[r2SCAN on r2SCAN+rVV10 geometries] α-cristobalite SiO2(101) with OSiMe3 and OH coverages of 2.4 and 2.4 nm⁻², surface Si atom (bonded to O and 2 C, and to O of the adsorbate; 1.3 Å below the adsorbate-free surface's top heavy atom) beside reacted HCOOH (turned into C2H5O2 (with CH3 from the slab, on Si)), adsorbed at a surface density of 0.61 × 10¹⁴ per cm² (remark: one of several forms of this termination; other products may be lower): Bader atomic charge q(Si) in the electronic ground state = 3.01 e, final-state Bader charge of Si, including the core-hole charge = 2.60 e
[r2SCAN on r2SCAN+rVV10 geometries] fluorine-passivated Si(100)-2×1 surface with a single F on every dimer atom, surface Si atom (bonded to 2 F and 2 Si; 1.5 Å below the adsorbate-free surface's top heavy atom) beside reacted GaMe3 (split into C2H6Ga (on Si) and CH3 (on Si)), adsorbed at a surface density of 0.85 × 10¹⁴ per cm² (remark: other products may be lower): Bader atomic charge q(Si) in the electronic ground state = 1.44 e, final-state Bader charge of Si, including the core-hole charge = 0.82 e